Calculated properties

Formula, Symmetry, Method, Remark, Highest-frequency Γ mode without LO–TO splitting [cm-1]
gallium ruthenium fluoride GaRuF6, No. 148, DFT (r2SCAN), without LO-TO splitting, 633